Calculated properties

r2SCAN meta-GGA predicts that Na_Ir in a-Ir45Ta55 (site average) (remark: not checked against measurements; a learned potential made the glass; only 2 sites gave a value; sites were chosen for an easy hop of the host's atom) has an impurity–vacancy binding energy with a neighboring V_Ir (positive values mean attraction) of 0.04 eV.